- zinc-blende SiGe, substitutional cobalt on the silicon site, an ordered alloy, charge -2, spin 3/2, about Td symmetry, nucleus: Ge with 1 Co at 2.36 Å and 3 Si at 2.39 Å, 2.36 Å from the atom with the most spin, mean of 4 alike: DD-PBE0 on HSE06 geometries (remark: the isotropic part lacks core polarization) a_iso(⁷³Ge) -9.41 MHz, ⁷³Ge dipolar hyperfine constant T (A∥ = a_iso + 2T) -0.74 MHz
- alpha-quartz GeO2 (P3121), F on O's site next to F on O's site, charge -1, spin 1/2, about C1 symmetry, nucleus: Ge with 3 O at 1.81 to 1.82 Å and 1 Ge at 2.67 Å, 2.67 Å from the atom with the most spin: hybrid DFT (HSE06) (remark: this charge is never the stable one; the isotropic part lacks core polarization) a_iso(⁷³Ge) -636 MHz, ⁷³Ge dipolar hyperfine constant T (A∥ = a_iso + 2T) -8.87 MHz
- gallium nitride, defect pair of substitutional germanium on the gallium site and substitutional manganese on the gallium site, charge 0, spin 5/2, about C1 symmetry, nucleus: Ge with 4 N at 1.83 to 1.89 Å, part of the defect, 3.21 Å from the atom with the most spin: hybrid DFT (HSE06) (remark: the isotropic part lacks core polarization) a_iso(⁷³Ge) -1.76 MHz, ⁷³Ge dipolar hyperfine constant T (A∥ = a_iso + 2T) -0.08 MHz
- diamond-cubic Ge (Fd-3m), B on Ge's site next to S on Ge's site, at the measured lattice, charge 0, spin 1/2, about Cs symmetry, nucleus: Ge with 3 Ge at 2.42 to 2.43 Å, with the most spin: r2SCAN on HSE06 geometries (remark: the isotropic part lacks core polarization) a_iso(⁷³Ge) -173 MHz, ⁷³Ge dipolar hyperfine constant T (A∥ = a_iso + 2T) -22.0 MHz
- wurtzite AlN (P63mc), Ge on Al's site next to a vacancy of Al, charge 0, spin 1, about C1 symmetry, nucleus: Ge with 4 N at 1.79 to 1.90 Å, part of the defect, 3.75 Å from the atom with the most spin: PBEsol on HSE06 geometries (remark: the isotropic part lacks core polarization) a_iso(⁷³Ge) 0.65 MHz, ⁷³Ge dipolar hyperfine constant T (A∥ = a_iso + 2T) 0.03 MHz
- sapphire (alumina), defect pair of substitutional germanium on the aluminum site and substitutional lanthanum on the aluminum site, charge 0, spin 1/2, about C1 symmetry, nucleus: Ge with 6 O at 1.94 to 2.15 Å, part of the defect and with the most spin: PBEsol on HSE06 geometries (remark: this charge is never the stable one; the isotropic part lacks core polarization) a_iso(⁷³Ge) -1367 MHz, ⁷³Ge dipolar hyperfine constant T (A∥ = a_iso + 2T) -2.31 MHz
- cubic yttrium oxide, defect pair of substitutional calcium on the yttrium site and substitutional germanium on the yttrium site, charge +1, spin 1/2, on the Y site with 6 O at a mean 2.28 Å and the Y site with 6 O at a mean 2.28 Å, about C1 symmetry, nucleus: Ge with 4 O at 1.79 to 1.82 Å, part of the defect, 2.93 Å from the atom with the most spin: PBEsol on HSE06 geometries (remark: the isotropic part lacks core polarization) a_iso(⁷³Ge) 2.36 MHz, ⁷³Ge dipolar hyperfine constant T (A∥ = a_iso + 2T) 0.06 MHz
- monoclinic zirconia (P21/c, monoclinic), defect pair of substitutional germanium on the zirconium site and substitutional nitrogen on the oxygen site, charge 0, spin 1/2, on the O site with 3 Zr at a mean 2.09 Å, about C1 symmetry, nucleus: Ge with 5 O at 1.86 to 2.07 Å and 1 N at 1.93 Å, part of the defect, 1.93 Å from the atom with the most spin: r2SCAN on HSE06 geometries (remark: this charge is never the stable one; the isotropic part lacks core polarization) a_iso(⁷³Ge) 22.7 MHz, ⁷³Ge dipolar hyperfine constant T (A∥ = a_iso + 2T) 0.55 MHz